First-principles data

Within DFT-PBEsol, AgNiI$_{4}$ in C2 is found to have an average Ni-site bond length (4 nearest neighbors) of 2.467 angstrom.
Cs$_{2}$NiTe$_{2}$ in C2/m was studied in DFT-PBEsol, where its average Ni-site bond length (4 nearest neighbors) equals 2.525 angstrom.